crystal, space group, case, theory, remark, result
Ni3B, Pnma, "r2SCAN structure, axes c < a < b", LAK + Boltzmann transport with a constant relaxation time, the same calculation in r2SCAN missed its lab check on Hall coefficients for a constant mean free path; a component's sign depends on the scattering that is assumed, "ordinary Hall coefficient R0 at 295 K in a weak field parallel to a (negative for electron-like carriers) 0.208 ×10⁻¹⁰ m³/C; 295 K ordinary Hall coeff. (low field, B along b, − for electrons, + for holes) -0.441 ×10⁻¹⁰ m³/C; low-field ordinary Hall coeff. (295 K, B ∥ c, n-type negative) -2.05 ×10⁻¹⁰ m³/C; low-field ordinary Hall constant at 295 K, averaged over field directions (positive if hole-like) -0.761 ×10⁻¹⁰ m³/C"
Lu2Ni2In, Cmmm, "r2SCAN structure, axes c < a < b", r²SCAN + Boltzmann transport with a constant mean free path, this method missed its lab check; a component's sign depends on the scattering that is assumed; so anisotropic that a polycrystal's value can lie far from the mean, "ordinary Hall coefficient R0 at 295 K in a weak field parallel to a (negative for electron-like carriers) -4.01 ×10⁻¹⁰ m³/C; 295 K ordinary Hall coeff. (low field, B along b, − for electrons, + for holes) 0.441 ×10⁻¹⁰ m³/C; low-field ordinary Hall coeff. (295 K, B ∥ c, n-type negative) 0.052 ×10⁻¹⁰ m³/C; low-field ordinary Hall constant at 295 K, averaged over field directions (positive if hole-like) -1.17 ×10⁻¹⁰ m³/C"
BaRh2P2, I4/mmm, r2SCAN structure, r²SCAN with spin–orbit coupling + Boltzmann transport with a constant mean free path, the same calculation in r2SCAN missed its lab check; a component's sign depends on the scattering that is assumed, "ordinary Hall coefficient R0 at 295 K in a weak field parallel to a (negative for electron-like carriers) -1.23 ×10⁻¹⁰ m³/C; low-field ordinary Hall coeff. (295 K, B ∥ c, n-type negative) -0.867 ×10⁻¹⁰ m³/C; low-field ordinary Hall constant at 295 K, averaged over field directions (positive if hole-like) -1.11 ×10⁻¹⁰ m³/C"
NbRh, P4/mmm, r2SCAN structure, HSE06 + Boltzmann transport with a constant relaxation time, the same calculation in r2SCAN missed its lab check on Hall coefficients for a constant mean free path; the lattice has imaginary phonons at 295 K in one or more functionals, "ordinary Hall coefficient R0 at 295 K in a weak field parallel to a (negative for electron-like carriers) 1.38 ×10⁻¹⁰ m³/C; low-field ordinary Hall coeff. (295 K, B ∥ c, n-type negative) 1.00 ×10⁻¹⁰ m³/C; low-field ordinary Hall constant at 295 K, averaged over field directions (positive if hole-like) 1.25 ×10⁻¹⁰ m³/C"
Heusler ScCu2In, -, r2SCAN structure, PBEsol + Boltzmann transport with a constant relaxation time, the same calculation in r2SCAN missed its lab check on Hall coefficients for a constant mean free path; the mean Hall coefficient's sign depends on the scattering that is assumed, "ordinary RH (295 K, B → 0) -0.188 ×10⁻¹⁰ m³/C"
YAgPb, P-62m, r2SCAN structure, r²SCAN + Boltzmann transport with a constant mean free path, "this method missed its lab check; the bands' parts of the mean Hall coefficient nearly cancel, so unequal scattering could change even its sign; so anisotropic that a polycrystal's value can lie far from the mean", "ordinary Hall coefficient R0 at 295 K in a weak field parallel to a (negative for electron-like carriers) -55.9 ×10⁻¹⁰ m³/C; low-field ordinary Hall coeff. (295 K, B ∥ c, n-type negative) 116 ×10⁻¹⁰ m³/C; low-field ordinary Hall constant at 295 K, averaged over field directions (positive if hole-like) 1.49 ×10⁻¹⁰ m³/C"
SrAg2Ge2, I4/mmm, r2SCAN structure, LAK + Boltzmann transport with a constant mean free path, the same calculation in r2SCAN missed its lab check; a component's sign depends on the scattering that is assumed, "ordinary Hall coefficient R0 at 295 K in a weak field parallel to a (negative for electron-like carriers) -0.344 ×10⁻¹⁰ m³/C; low-field ordinary Hall coeff. (295 K, B ∥ c, n-type negative) -0.571 ×10⁻¹⁰ m³/C; low-field ordinary Hall constant at 295 K, averaged over field directions (positive if hole-like) -0.420 ×10⁻¹⁰ m³/C"
NbBe3, R-3m, r2SCAN structure, r²SCAN + Boltzmann transport with a constant relaxation time, this method missed its lab check on Hall coefficients for a constant mean free path, "ordinary Hall coefficient R0 at 295 K in a weak field parallel to a (negative for electron-like carriers) -0.125 ×10⁻¹⁰ m³/C; low-field ordinary Hall coeff. (295 K, B ∥ c, n-type negative) -4.76 ×10⁻¹⁰ m³/C; low-field ordinary Hall constant at 295 K, averaged over field directions (positive if hole-like) -1.67 ×10⁻¹⁰ m³/C"
CaCuP, P63/mmc, r2SCAN structure, r²SCAN + Boltzmann transport with a constant relaxation time, "this method missed its lab check on Hall coefficients for a constant mean free path; its Fermi surface is small, so slight doping could change this greatly; it has a gap, or nearly one, in some functional, so may be no metal; a component's sign depends on the scattering that is assumed; so anisotropic that a polycrystal's value can lie far from the mean", "ordinary Hall coefficient R0 at 295 K in a weak field parallel to a (negative for electron-like carriers) 649 ×10⁻¹⁰ m³/C; low-field ordinary Hall coeff. (295 K, B ∥ c, n-type negative) 1490 ×10⁻¹⁰ m³/C; low-field ordinary Hall constant at 295 K, averaged over field directions (positive if hole-like) 930 ×10⁻¹⁰ m³/C"
Y3GaC, Pm-3m, r2SCAN structure, PBEsol + Boltzmann transport with a constant mean free path, "the same calculation in r2SCAN missed its lab check; its Fermi surface is small, so slight doping could change this greatly", "ordinary RH (295 K, B → 0) -85.8 ×10⁻¹⁰ m³/C"
TaRhSi, Pnma, "r2SCAN structure, axes b < a < c", LAK + Boltzmann transport with a constant mean free path, the same calculation in r2SCAN missed its lab check; the mean Hall coefficient's sign depends on the scattering that is assumed, "ordinary Hall coefficient R0 at 295 K in a weak field parallel to a (negative for electron-like carriers) 9.85 ×10⁻¹⁰ m³/C; 295 K ordinary Hall coeff. (low field, B along b, − for electrons, + for holes) 17.4 ×10⁻¹⁰ m³/C; low-field ordinary Hall coeff. (295 K, B ∥ c, n-type negative) -7.42 ×10⁻¹⁰ m³/C; low-field ordinary Hall constant at 295 K, averaged over field directions (positive if hole-like) 6.59 ×10⁻¹⁰ m³/C"
Mg3Ir, P63cm, r2SCAN structure, LAK + Boltzmann transport with a constant mean free path, the same calculation in r2SCAN missed its lab check; the mean Hall coefficient's sign depends on the scattering that is assumed, "ordinary Hall coefficient R0 at 295 K in a weak field parallel to a (negative for electron-like carriers) 0.275 ×10⁻¹⁰ m³/C; low-field ordinary Hall coeff. (295 K, B ∥ c, n-type negative) 0.163 ×10⁻¹⁰ m³/C; low-field ordinary Hall constant at 295 K, averaged over field directions (positive if hole-like) 0.237 ×10⁻¹⁰ m³/C"
Ti6O, P-31m, r2SCAN structure, r²SCAN + Boltzmann transport with a constant relaxation time, this method missed its lab check on Hall coefficients for a constant mean free path; the mean Hall coefficient's sign depends on the scattering that is assumed; so anisotropic that a polycrystal's value can lie far from the mean, "ordinary Hall coefficient R0 at 295 K in a weak field parallel to a (negative for electron-like carriers) -1.95 ×10⁻¹⁰ m³/C; low-field ordinary Hall coeff. (295 K, B ∥ c, n-type negative) -1.24 ×10⁻¹⁰ m³/C; low-field ordinary Hall constant at 295 K, averaged over field directions (positive if hole-like) -1.71 ×10⁻¹⁰ m³/C"
LaOs2Si2, I4/mmm, r2SCAN structure, r²SCAN + Boltzmann transport with a constant relaxation time, this method missed its lab check on Hall coefficients for a constant mean free path; so anisotropic that a polycrystal's value can lie far from the mean, "ordinary Hall coefficient R0 at 295 K in a weak field parallel to a (negative for electron-like carriers) 4.11 ×10⁻¹⁰ m³/C; low-field ordinary Hall coeff. (295 K, B ∥ c, n-type negative) 4.05 ×10⁻¹⁰ m³/C; low-field ordinary Hall constant at 295 K, averaged over field directions (positive if hole-like) 4.09 ×10⁻¹⁰ m³/C"
V3S, I-42m, r2SCAN structure, LAK + Boltzmann transport with a constant relaxation time, the same calculation in r2SCAN missed its lab check on Hall coefficients for a constant mean free path, "ordinary Hall coefficient R0 at 295 K in a weak field parallel to a (negative for electron-like carriers) -4.25 ×10⁻¹⁰ m³/C; low-field ordinary Hall coeff. (295 K, B ∥ c, n-type negative) -1.24 ×10⁻¹⁰ m³/C; low-field ordinary Hall constant at 295 K, averaged over field directions (positive if hole-like) -3.25 ×10⁻¹⁰ m³/C"
HfBe5, P6/mmm, r2SCAN structure, LAK + Boltzmann transport with a constant relaxation time, the same calculation in r2SCAN missed its lab check on Hall coefficients for a constant mean free path, "ordinary Hall coefficient R0 at 295 K in a weak field parallel to a (negative for electron-like carriers) 6.26 ×10⁻¹⁰ m³/C; low-field ordinary Hall coeff. (295 K, B ∥ c, n-type negative) 8.65 ×10⁻¹⁰ m³/C; low-field ordinary Hall constant at 295 K, averaged over field directions (positive if hole-like) 7.06 ×10⁻¹⁰ m³/C"
ZrTiTe4, P2/m, "r2SCAN structure, axes b < c < a", r²SCAN with spin–orbit coupling + Boltzmann transport with a constant relaxation time, "the same calculation in r2SCAN missed its lab check on Hall coefficients for a constant mean free path; without dispersion, so weakly bound layers or chains may lie too far apart; so anisotropic that a polycrystal's value can lie far from the mean", "low-field ordinary Hall constant at 295 K, averaged over field directions (positive if hole-like) 0.082 ×10⁻¹⁰ m³/C"
Hf3Ni4Ge4, Immm, "r2SCAN structure, axes a < b < c", PBEsol + Boltzmann transport with a constant relaxation time, the same calculation in r2SCAN missed its lab check on Hall coefficients for a constant mean free path; so anisotropic that a polycrystal's value can lie far from the mean, "ordinary Hall coefficient R0 at 295 K in a weak field parallel to a (negative for electron-like carriers) 41.7 ×10⁻¹⁰ m³/C; 295 K ordinary Hall coeff. (low field, B along b, − for electrons, + for holes) -0.875 ×10⁻¹⁰ m³/C; low-field ordinary Hall coeff. (295 K, B ∥ c, n-type negative) 47.7 ×10⁻¹⁰ m³/C; low-field ordinary Hall constant at 295 K, averaged over field directions (positive if hole-like) 29.5 ×10⁻¹⁰ m³/C"
C11b Hf2Cu, -, r2SCAN structure, HSE06 + Boltzmann transport with a constant relaxation time, the same calculation in r2SCAN missed its lab check on Hall coefficients for a constant mean free path; a component's sign depends on the scattering that is assumed, "ordinary Hall coefficient R0 at 295 K in a weak field parallel to a (negative for electron-like carriers) 8.95 ×10⁻¹⁰ m³/C; low-field ordinary Hall coeff. (295 K, B ∥ c, n-type negative) 0.568 ×10⁻¹⁰ m³/C; low-field ordinary Hall constant at 295 K, averaged over field directions (positive if hole-like) 6.16 ×10⁻¹⁰ m³/C"
delta-NbNi3, -, "r2SCAN structure, axes a < c < b", LAK + Boltzmann transport with a constant relaxation time, the same calculation in r2SCAN missed its lab check on Hall coefficients for a constant mean free path; a component's sign depends on the scattering that is assumed; so anisotropic that a polycrystal's value can lie far from the mean, "ordinary Hall coefficient R0 at 295 K in a weak field parallel to a (negative for electron-like carriers) 8.30 ×10⁻¹⁰ m³/C; 295 K ordinary Hall coeff. (low field, B along b, − for electrons, + for holes) 4.59 ×10⁻¹⁰ m³/C; low-field ordinary Hall coeff. (295 K, B ∥ c, n-type negative) 2.77 ×10⁻¹⁰ m³/C; low-field ordinary Hall constant at 295 K, averaged over field directions (positive if hole-like) 5.22 ×10⁻¹⁰ m³/C"
beta-IrSn4, -, r2SCAN structure, r²SCAN with spin–orbit coupling + Boltzmann transport with a constant mean free path, the same calculation in r2SCAN missed its lab check, "ordinary Hall coefficient R0 at 295 K in a weak field parallel to a (negative for electron-like carriers) -0.021 ×10⁻¹⁰ m³/C; low-field ordinary Hall coeff. (295 K, B ∥ c, n-type negative) -0.052 ×10⁻¹⁰ m³/C; low-field ordinary Hall constant at 295 K, averaged over field directions (positive if hole-like) -0.031 ×10⁻¹⁰ m³/C"
Ba2Nb5O9, P4/mmm, r2SCAN structure, HSE06 + Boltzmann transport with a constant mean free path, the same calculation in r2SCAN missed its lab check; so anisotropic that a polycrystal's value can lie far from the mean, "ordinary Hall coefficient R0 at 295 K in a weak field parallel to a (negative for electron-like carriers) -3.34 ×10⁻¹⁰ m³/C; low-field ordinary Hall coeff. (295 K, B ∥ c, n-type negative) -4.66 ×10⁻¹⁰ m³/C; low-field ordinary Hall constant at 295 K, averaged over field directions (positive if hole-like) -3.78 ×10⁻¹⁰ m³/C"
Ca3Tl5, Cmcm, "r2SCAN structure, axes b < a < c", HSE06 + Boltzmann transport with a constant relaxation time, the same calculation in r2SCAN missed its lab check on Hall coefficients for a constant mean free path; a component's sign depends on the scattering that is assumed, "ordinary Hall coefficient R0 at 295 K in a weak field parallel to a (negative for electron-like carriers) -5.53 ×10⁻¹⁰ m³/C; 295 K ordinary Hall coeff. (low field, B along b, − for electrons, + for holes) 3.77 ×10⁻¹⁰ m³/C; low-field ordinary Hall coeff. (295 K, B ∥ c, n-type negative) -2.54 ×10⁻¹⁰ m³/C; low-field ordinary Hall constant at 295 K, averaged over field directions (positive if hole-like) -1.43 ×10⁻¹⁰ m³/C"
CaZnSn, P63/mmc, r2SCAN structure, HSE06 + Boltzmann transport with a constant mean free path, "the same calculation in r2SCAN missed its lab check; its Fermi surface is small, so slight doping could change this greatly; the mean Hall coefficient's sign depends on the scattering that is assumed; so anisotropic that a polycrystal's value can lie far from the mean", "ordinary Hall coefficient R0 at 295 K in a weak field parallel to a (negative for electron-like carriers) -103 ×10⁻¹⁰ m³/C; low-field ordinary Hall coeff. (295 K, B ∥ c, n-type negative) -14.7 ×10⁻¹⁰ m³/C; low-field ordinary Hall constant at 295 K, averaged over field directions (positive if hole-like) -73.7 ×10⁻¹⁰ m³/C"
Ti2Rh6B, Fm-3m, r2SCAN structure, r²SCAN with spin–orbit coupling + Boltzmann transport with a constant relaxation time, the same calculation in r2SCAN missed its lab check on Hall coefficients for a constant mean free path, "ordinary RH (295 K, B → 0) 2.99 ×10⁻¹⁰ m³/C"
Li3Al2, R-3m, r2SCAN structure, HSE06 + Boltzmann transport with a constant relaxation time, the same calculation in r2SCAN missed its lab check on Hall coefficients for a constant mean free path, "ordinary Hall coefficient R0 at 295 K in a weak field parallel to a (negative for electron-like carriers) 1.75 ×10⁻¹⁰ m³/C; low-field ordinary Hall coeff. (295 K, B ∥ c, n-type negative) 4.38 ×10⁻¹⁰ m³/C; low-field ordinary Hall constant at 295 K, averaged over field directions (positive if hole-like) 2.62 ×10⁻¹⁰ m³/C"
SrPd2Ge2, I4/mmm, r2SCAN structure, r²SCAN with spin–orbit coupling + Boltzmann transport with a constant mean free path, the same calculation in r2SCAN missed its lab check, "ordinary Hall coefficient R0 at 295 K in a weak field parallel to a (negative for electron-like carriers) 0.183 ×10⁻¹⁰ m³/C; low-field ordinary Hall coeff. (295 K, B ∥ c, n-type negative) 0.704 ×10⁻¹⁰ m³/C; low-field ordinary Hall constant at 295 K, averaged over field directions (positive if hole-like) 0.357 ×10⁻¹⁰ m³/C"
BaIr2In9, P6/mmm, r2SCAN structure, LAK + Boltzmann transport with a constant mean free path, the same calculation in r2SCAN missed its lab check, "ordinary Hall coefficient R0 at 295 K in a weak field parallel to a (negative for electron-like carriers) 15.5 ×10⁻¹⁰ m³/C; low-field ordinary Hall coeff. (295 K, B ∥ c, n-type negative) 6.43 ×10⁻¹⁰ m³/C; low-field ordinary Hall constant at 295 K, averaged over field directions (positive if hole-like) 12.5 ×10⁻¹⁰ m³/C"
Lu2Ni12P7, P-6, r2SCAN structure, PBEsol + Boltzmann transport with a constant mean free path, the same calculation in r2SCAN missed its lab check; a component's sign depends on the scattering that is assumed; so anisotropic that a polycrystal's value can lie far from the mean, "ordinary Hall coefficient R0 at 295 K in a weak field parallel to a (negative for electron-like carriers) -0.949 ×10⁻¹⁰ m³/C; low-field ordinary Hall coeff. (295 K, B ∥ c, n-type negative) 7.24 ×10⁻¹⁰ m³/C; low-field ordinary Hall constant at 295 K, averaged over field directions (positive if hole-like) 1.78 ×10⁻¹⁰ m³/C"
SrCu2As2, I4/mmm, r2SCAN structure, PBEsol + Boltzmann transport with a constant mean free path, the same calculation in r2SCAN missed its lab check, "ordinary Hall coefficient R0 at 295 K in a weak field parallel to a (negative for electron-like carriers) 2.23 ×10⁻¹⁰ m³/C; low-field ordinary Hall coeff. (295 K, B ∥ c, n-type negative) 1.49 ×10⁻¹⁰ m³/C; low-field ordinary Hall constant at 295 K, averaged over field directions (positive if hole-like) 1.98 ×10⁻¹⁰ m³/C"
LaPdAs, P63/mmc, r2SCAN structure, r²SCAN with spin–orbit coupling + Boltzmann transport with a constant relaxation time, the same calculation in r2SCAN missed its lab check on Hall coefficients for a constant mean free path; the mean Hall coefficient's sign depends on the scattering that is assumed; so anisotropic that a polycrystal's value can lie far from the mean, "ordinary Hall coefficient R0 at 295 K in a weak field parallel to a (negative for electron-like carriers) 174 ×10⁻¹⁰ m³/C; low-field ordinary Hall coeff. (295 K, B ∥ c, n-type negative) 164 ×10⁻¹⁰ m³/C; low-field ordinary Hall constant at 295 K, averaged over field directions (positive if hole-like) 171 ×10⁻¹⁰ m³/C"
ZrRu3C, Pm-3m, r2SCAN structure, r²SCAN + Boltzmann transport with a constant relaxation time, this method missed its lab check on Hall coefficients for a constant mean free path; the mean Hall coefficient's sign depends on the scattering that is assumed, "ordinary RH (295 K, B → 0) 2.04 ×10⁻¹⁰ m³/C"